{"formula": "surface reaction CH3NHC_ads → CH2NHC_ads + H_ads on single-crystal Ni(111)", "xc": "rev-vdW-DF2", "remark": "not checked against measurements", "ΔE_rxn (species adsorbed separately) [eV]": 0.63}
{"formula": "Ru(0001) with its terrace covered by 1.0 F per nm²", "case": "etch step *RuO2F + *F → RuO2F2(g) (the Ru is an adatom, and takes F from the terrace), surface unit cell of 1.01 nm²", "xc": "r²SCAN+rVV10", "remark": "not checked against measurements; a structure isn't fully relaxed", "ΔE to the adsorbed final state, prior to desorption [eV]": 0.28, "desorption energy of the volatile product [eV]": 5.23, "ΔEr to the lowest-energy adsorbed product found [eV]": 0.22, "desorption energy of the gas-phase product from its most stable adsorbed configuration found [eV]": 5.29}
{"formula": "decomposition of an adsorbed C6 chain to adsorbed CCCCC and a carbon adatom on the (110) surface of molybdenum", "case": "chain-C6: a chain of bare carbon atoms", "xc": "r²SCAN+rVV10//rev-vdW-DF2", "remark": "not checked against measurements", "ΔE_rxn (species adsorbed separately) [eV]": -0.07}
{"formula": "surface reaction CO2(a) → CO(a) + O(a) on Rh(111) at a pre-existing CO coverage of 6.0 nm⁻²", "case": "1.01 nm² surface supercell", "xc": "optB88-vdW//rev-vdW-DF2", "remark": "not checked against measurements", "ΔE_rxn (species adsorbed separately) [eV]": -0.26}
{"formula": "elementary step *NH → *H + *N on Co(0001)", "xc": "rev-vdW-DF2", "remark": "not checked against measurements", "ΔE_rxn (species adsorbed separately) [eV]": 0.06}
{"formula": "splitting of surface-bound MoO(NH)Cl2 into surface-bound Mo(NH)Cl2 and one oxygen adatom on the (001) face of beta-Mo2N terminated by molybdenum and nitrogen", "xc": "RPBE//rev-vdW-DF2", "remark": "this method puts whole depositions too far uphill", "ΔE_rxn (species adsorbed separately) [eV]": 1.06}
{"formula": "the reaction RhCl(PF3)2* + AlH3* → Rh(PF3)2* + AlH3Cl* on Al/Rh-terminated RhAl(110)", "xc": "rev-vdW-DF2", "remark": "this method puts whole depositions too far uphill", "ΔE_rxn (species adsorbed separately) [eV]": -1.07}
{"formula": "amorphous SiO2 with 4.1 OH/nm²", "case": "reaction O-H* + HfCp2Me2 → O-Hf(C5H5)2Me* + CH4 (HfCp2Me2 = bis(cyclopentadienyl)dimethylhafnium) at a full inhibitor layer of acetic acid (bound by AcOH + OH* → C2H3O2* + H2O; 3.4 per nm²), 1.45 nm² surface unit cell", "xc": "HSE06-D3(BJ)//r²SCAN+rVV10", "remark": "not checked against measurements; a spectator ligand has slipped on or left its metal; one patch of a glass that a learned potential made; the slab has a lower form", "energy of the adsorbed products relative to the separated reactants [eV]": -0.63, "reaction energy between isolated reactants and isolated products [eV]": -0.47}
{"formula": "amorphous Al2O3 with 7.2 OH/nm²", "case": "reaction O-H* + HfCp2Cl2 → O-Hf(C5H5)2Cl* + HCl (HfCp2Cl2 = dichlorobis(cyclopentadienyl)hafnium), 1.11 nm² surface unit cell", "xc": "ωB97M-V//r²SCAN+rVV10", "remark": "not checked against measurements; one patch of a glass that a learned potential made; the slab has a lower form", "energy of the adsorbed products relative to the separated reactants [eV]": -0.94, "reaction energy between isolated reactants and isolated products [eV]": -0.65, "E_des of the gaseous product [eV]": 0.29}
{"formula": "dissociation of SiH2N(C(CH3)(NCH(CH3)2))(CH(CH3)2)* into SiHN(C(CH3)(NCH(CH3)2))(CH(CH3)2)* and H* on Ni-terminated δ-Ni2Si(100) (b < a < c setting)", "xc": "optB88-vdW//rev-vdW-DF2", "remark": "not checked against measurements", "ΔE_rxn (species adsorbed separately) [eV]": 0.17}
{"formula": "loss of one I atom from adsorbed AlH(CH3)I to the surface, forming AlH(CH3)* and I*, on Al-terminated Al3Ta(110)", "xc": "r²SCAN+rVV10//rev-vdW-DF2", "remark": "this method puts whole depositions too far uphill", "ΔE_rxn (species adsorbed separately) [eV]": 0.35}
{"formula": "elementary step SiHF2* → SiHF* + F* on the Si-terminated (011) surface of IrSi (axes b < a < c)", "xc": "RPBE//rev-vdW-DF2", "remark": "not checked against measurements", "ΔE_rxn (species adsorbed separately) [eV]": -0.24}
{"formula": "CH3C(CH)C(CH2)CH3* → CH3C(C)C(CH2)CH3* + H* step on ruthenium/silicon-terminated CsCl-type RuSi(110)", "xc": "optB88-vdW//rev-vdW-DF2", "remark": "not checked against measurements", "ΔE_rxn (species adsorbed separately) [eV]": 0.17}
{"formula": "reaction CH3NCH* + O* → CH3NC* + OH* on the Cu(111) surface", "xc": "RPBE//rev-vdW-DF2", "remark": "not checked against measurements", "ΔE_rxn (species adsorbed separately) [eV]": -0.63}
{"formula": "dimer-reconstructed Si(100)-(2×1) surface with each dimer atom capped by one H", "case": "etch step F2(g) → F (on a further Si and a further Si) + F (on its neighbour Si), with the surface's Si-Si parted (the first reaction of F2 near the Ge-Si dimer bond of (*Si)2(*SiH)GeH; Ge in place of the reacting Si atom), surface unit cell of 1.18 nm²", "xc": "ωB97M-V//r²SCAN+rVV10", "remark": "not checked against measurements", "product energy with respect to the separated reactants [eV]": -6.06}
{"formula": "clean TiSi2(001) with the C54 structure", "case": "reaction HfCp2Cl2 → Hf(C5H5)Cl2* + C5H5* (with further changes of bonds; HfCp2Cl2 = dichlorobis(cyclopentadienyl)hafnium), 1.57 nm² surface unit cell", "xc": "optB88-vdW//r²SCAN+rVV10", "remark": "not checked against measurements; other bonds change too; the slab has a lower form", "energy of the adsorbed products relative to the separated reactants [eV]": -3.01}